Calculated properties

With DFT-PBEsol, we obtain for a thin (001)-oriented layer of TiSi$_{2}$ (about 11 Å thick, with Zr for the outermost Ti) a mean nearest-neighbour (NN) spacing of 2.537 Å, a thickness between the outermost atoms of 8.928 Å and a first-neighbor distance from a substitutional site to the film's host atoms of 2.716 Å.
With DFT-PBE, we obtain for a neutral vacant O site (Va$_{\mathrm{O}}$) (next to 3 V) in Al$_{3}$V$_{3}$C$_{4}$O$_{4}$ (No. 6) (28-atom cell, from the pure elements) a defect formation enthalpy ΔH$_{f}$ of 4.6 eV.
Calculations on AuCu$_{2}$AsSe$_{3}$S (No. 8) with PBE+D4 yield a density of states within about 0.4 eV of the Fermi energy of 0.498 states/eV per atom and an alloy formation enthalpy from the P$\bar{4}$2m parent compounds AuCu$_{2}$AsS$_{4}$ and AuCu$_{2}$AsSe$_{4}$ of -1.064 meV atom⁻¹.
With LAK, we obtain for RhCo$_{2}$NiAl$_{4}$ (No. 123) a net spin moment of 0.2 μ_B/atom.
With vdW-DF, we obtain for a neutral vacant As site (Va$_{\mathrm{As}}$) (site 1 of 6) in In$_{2}$GaAs$_{3}$ (No. 8) (36-atom cell, from the pure elements) (remark: doubtful: it includes the strain energy of another functional's geometry) a defect formation enthalpy ΔH$_{f}$ of 1.7 eV.
With DFT-PBEsol, we obtain for a Ba$_{2}$Bi$_{2}$O$_{2}$Se$_{3}$(010) slab (No. 12) (8.3 Å film) a VBM depth below vacuum of 4.4 eV.
With PET-MAD-S 1.6 (machine-learned potential), we obtain for a B substitutional on C (B$_{\mathrm{C}}$) in TaNbCN (No. 160) (1 in 7) a substitution energy E$_{sub}$ of 0.0 eV.
Calculations on Mo$_{3}$CrN$_{4}$ (No. 164) with DFT-PBEsol yield an a-axis lattice constant of 2.811 Å and a unit-cell parameter c of 10.96 Å.
Calculations on Sb substituting for Zn in Mg2CdZnS4 (I-42m) (under +1.2% of biaxial strain in the (001) plane, 1 in 4) with DFT (LDA) (remark: doubtful: it includes the strain energy of another functional's geometry) yield a substitution energy E$_{sub}$ of 3.4 eV.
Calculations on C substituting for N (site 5 of 6) in Ga2AlN3 (P3m1) (16.7% C) with rSCAN (remark: doubtful) yield a net μ$_{spin}$ per cell of 0.234 μ_B and a largest on-site spin moment of 0.076 μ_B.
With DFT-PBE, we obtain for a ScTaFeCo(110) slab (No. 99) (4.3 Å film) a mean nearest-neighbour (NN) spacing of 2.439 Å, a film thickness measured between the outermost atomic centers of 2.429 Å and a minimum nearest-neighbour distance of 2.367 Å.
With DFT-PBEsol, we obtain for CSi7 (R3m) a density of states within about 0.4 eV of the Fermi energy of 0.097 states/eV per atom.
With PBEsol+D3(BJ), we obtain for a neutral vacant O site (Va$_{\mathrm{O}}$) (site 5 of 6) in SnSiGeO$_{6}$ (No. 1) (27-atom cell, from the pure elements) (remark: doubtful: it includes the strain energy of another functional's geometry) a defect formation enthalpy ΔH$_{f}$ of 4.0 eV.
With DFT-PBEsol, we obtain for Hf$_{3}$Ti (No. 44) an average bond length from Ti to its 12 closest atoms of 3.061 Å.
Calculations on SnPtS$_{2}$Te$_{2}$ (No. 156) with DFT (LDA) yield a density of states within about 0.4 eV of the Fermi energy of 0.390 states/eV per atom.
Measurements on Li3Sb (α, Na3As type, P63/mmc) find an ionisation energy of 3.9 eV (photoemissive threshold). Calculations on a hexagonal Li$_{3}$Sb(0001) slab (No. 194) (4.2 Å film) with DFT-PBE yield a VBM depth below vacuum of 3.1 eV.
With DFT-PBE, we obtain for a neutral Zr vacancy (14-fold site) in omega-Zr (P6/mmm) (36-atom cell) a density of states within about 0.4 eV of the Fermi energy of 1.146 states/eV per atom.
With DFT-PBE, we obtain for Eu$_{3}$LuHg$_{2}$Cd$_{2}$ (No. 115) a volume of 28 A^3/atom.
Calculations on a neutral vacant S site (Va$_{\mathrm{S}}$) (site 1 of 7) in HfSn$_{3}$S$_{7}$Se (No. 156) (36-atom cell, from the pure elements) with PBE+D3(BJ) yield a defect formation enthalpy ΔH$_{f}$ of 4.0 eV.
With hybrid DFT (HSE06), we obtain for a Ge substitutional on Al (Ge$_{\mathrm{Al}}$) (next to 4 P) in Al$_{3}$P$_{2}$As (No. 156) (1 in 12) (remark: doubtful) a calculated maximum bandgap in the neighbourhood of the Fermi energy of 1.183 eV, a net μ$_{spin}$ per cell of 0.500 μ_B and a largest on-site spin moment of 0.011 μ_B.
Calculations on an isolated sheet of 2H-WTe$_{2}$ (No. 194) (1 layer) with rVV10 yield a m$_{h}$* (harmonic average over directions) of 0.422 m_0.
With PW91, we obtain for the (11-20) surface of InGaAlSb3 (P3m1) (4.4 Å film) (remark: doubtful: it includes the strain energy of another functional's geometry) a surface energy per unit area of 0.4 J/m^2.
When bulk CdSe (zincblende, F-43m) is measured, the band gap is 1.7 eV (300 K). Calculations on the (110) surface of zinc-blende CdSe (F-43m) (8.8 Å film) with DFT-PBEsol yield a calculated E$_{g}$^dir of 1.327 eV.
Calculations on GaAlO3 (Pmn21) with DFT-PBEsol yield a volume of 14 A^3/atom.